At the PBEsol on r2SCAN+rVV10 geometries level, an unsupported 5-cation-layer ZrO2 (211) slab cleaved from the antipolar Pbca phase (Miller indices referred to a 10.1 × 5.3 × 5.1 Å cell, NH substituted for O, 4 per 91 Å² surface cell on each side) (remark: not checked against measurements) shows a surface energy γ (mean of both faces, relative to the crystal and free NH3 and H2O at 0 K) of 1.89 J/m^2, an energy measured from bulk monoclinic (P21/c) and reservoirs of free NH3 and H2O at 0 K of 577.2 meV per cation, a polymorph energy of the bulk from which the slab was cut, measured from the monoclinic (P21/c) bulk of 41.0 meV per cation and an E_sub per O replaced by NH (referenced to the clean slab, NH3 consumed, H2O formed, negative if favored) of 0.986 eV.
According to LDA on r2SCAN+rVV10 geometries, a freestanding (100)-oriented nonpolar Pbcn Hf0.5Zr0.5O2 thin film with a thickness of 6 cation layers (Miller indices referred to a 4.9 × 5.7 × 5.2 Å cell, alternating Hf and Zr planes, 1 O replaced by NH per 30 Å² cell on each surface) (remark: not checked against measurements; it may have no barrier to the lower form; only metastable) has a surface energy γ (mean of both faces, relative to the crystal and free NH3 and H2O at 0 K) of 2.69 J/m^2 and an energy measured from bulk monoclinic (P21/c) and reservoirs of free NH3 and H2O at 0 K of 1023.0 meV per cation.
At the r2SCAN+rVV10 on rescaled PBEsol geometries level, a (331)-oriented TiN surface (space group Fm-3m) (bulk-terminated steps on Ti-terminated (111) terraces, second most stable edge termination in PBEsol at chemical potentials midway between the elemental limits, lowest-coordinated atom Ti (CN = 2), N deficit of 0.33 per step period versus bulk plus terraces) (remark: not checked against measurements; run without spin, though a magnetic state lies lower) shows a surface energy γ (chemical potentials midway between the pure elements' limits) of 4.74 J/m^2.
At the LDA on rescaled PBEsol geometries level, the (501) surface of Ni (space group Fm-3m) (unreconstructed, vicinal to (100)) (remark: not checked against measurements) shows a surface energy γ of 3.03 J/m^2. In the lab, Ni (Fm-3m) shows a mean surface energy of 1.9 J/m².
At the LDA on rescaled PBEsol geometries level, the (5 3 -1)-oriented surface of Rh (space group Fm-3m) (off-cut from (110), not reconstructed) (remark: not checked against measurements) shows a surface energy γ of 3.21 J/m^2.
According to r2SCAN on r2SCAN+rVV10 geometries, a free-standing (001) film of 6 cation layers cut from β (C2/m) Ga2O3 (indexed on a 12.2 × 3.0 × 5.8 Å cell, 2×1 cell, with 2 × (O replaced by NH) on each face per 37 Å² cell) (remark: not checked against measurements) has a surface energy γ (mean of both faces, relative to the crystal and free NH3 and H2O at 0 K) of 1.71 J/m^2, an energy relative to the bulk β (C2/m) phase and free NH3 and H2O at 0 K of 330.8 meV per cation and an E_sub per O replaced by NH (referenced to the clean slab, NH3 consumed, H2O formed, negative if favored) of 0.109 eV.
At the RPBE on rescaled PBEsol geometries level, the (5 3 -1)-oriented surface of Ir (space group Fm-3m) (off-cut from (110), not reconstructed) (remark: not checked against measurements) shows a surface energy γ of 2.70 J/m^2.
According to LDA on r2SCAN+rVV10 geometries, a free-standing (112) film of 7 cation layers cut from tetragonal (P42/nmc) HfO2 (indexed on a 3.6 × 3.6 × 5.2 Å cell, bare) (remark: not checked against measurements) has a surface energy γ (mean of both faces) of 1.86 J/m^2 and an abs. face-to-face vacuum-level offset of 0.00 eV.
According to LDA on r2SCAN+rVV10 geometries, a free-standing fluorite (Fm-3m) CeO2(111) slab with 5 cation layers (double-sided HF adsorption, 3 per side per 51 Å² cell) (remark: not checked against measurements) has a surface energy γ (mean of both faces, relative to the crystal and free HF at 0 K) of -0.39 J/m^2, an energy relative to bulk cubic fluorite (Fm-3m) and free HF at 0 K of -122.8 meV per cation and an integral adsorption energy per HF, starting from the uncovered film (negative for exothermic uptake) of -1.491 eV.
At the LDA on rescaled PBEsol geometries level, a (375)-oriented NiSi2 surface (structure: fluorite (C1), reconstruction: none, vicinal to: (111), terrace termination: full Si-Ni-Si layer, edge termination: second lowest in PBEsol energy at mid-range μ, least coordinated atom: Si (CN 5), composition: stoichiometric) (remark: not checked against measurements) shows a surface energy γ of 1.52 J/m^2.
At the r2SCAN+rVV10 on rescaled PBEsol geometries level, the (30-34) surface of Co (space group P63/mmc) (unreconstructed, terrace ending in a close pair of planes, vicinal to (10-11), lowest-energy edge termination in PBEsol, whose least coordinated atom is Co with 7 neighbours) (remark: not checked against measurements; a single point with large forces left, so relaxing it would change the energy) shows a surface energy γ of 2.92 J/m^2. Experimentally, Co (Fm-3m) has a mean surface energy of 1.95 J/m² (solid at melting point).
At the PBEsol on r2SCAN+rVV10 geometries level, a free-standing (110) film of 4 cation layers cut from α-PbO2-type (Pbcn) TiO2 (indexed on a 4.5 × 5.5 × 4.9 Å cell, with 2 HF taken up on each face per 35 Å² cell) (remark: not checked against measurements) shows a surface energy γ (mean of both faces, relative to the crystal and free HF at 0 K) of -0.49 J/m^2 and an integral adsorption energy per HF, starting from the uncovered film (negative for exothermic uptake) of -1.650 eV.
According to PBEsol on r2SCAN+rVV10 geometries, a free-standing wurtzite (P6_3mc) GaN(0001) slab with 3 cation layers (3 H⁺ on the negative surface balanced by as many OH⁻ on the positive surface, adsorbed in a 35 Å² (2×2) cell) (remark: not checked against measurements) has a surface energy γ (mean of both faces, relative to the crystal and free H2O at 0 K) of 0.23 J/m^2 and an energy relative to bulk wurtzite (P63mc) and isolated H2O at 0 K of 84.9 meV per cation.
According to LDA on r2SCAN+rVV10 geometries, an unsupported ultrathin film of rutile-phase GeO2 (P42/mnm) consisting of 10 cation planes parallel to (001) ((2×2) cell, 8 H2O(ads)/78 Å² on each side) (remark: the same calculation in r2SCAN+rVV10 missed its lab check) has a surface energy γ (mean of both faces, relative to the crystal and free H2O at 0 K) of -1.08 J/m^2 and an integral adsorption energy per H2O, starting from the uncovered film (negative for exothermic uptake) of -2.170 eV.
At the r2SCAN on r2SCAN+rVV10 geometries level, a free-standing (0001) film of hexagonal La2O3, space group P-3m1, 4 cation layers thick (2×2 slab supercell, top and bottom each binding 1 H2O per 53 Å² cell, (hkl) in the 3.9 × 3.9 × 6.1 Å setting) (remark: the same calculation in r2SCAN+rVV10 missed its lab check; it may have no barrier to the lower form; only metastable) shows a surface energy γ (mean of both faces, relative to the crystal and free H2O at 0 K) of 0.53 J/m^2 and an integral adsorption energy per H2O, starting from the uncovered film (negative for exothermic uptake) of -0.878 eV.
At the RPBE on rescaled PBEsol geometries level, a (335)-oriented Pt surface (space group Fm-3m) (off-cut from (111), not reconstructed) (remark: not checked against measurements) shows a surface energy γ of 1.40 J/m^2. Measurements on Pt (Fm-3m) find a mean surface energy of 2.28 J/m² (solid at melting point).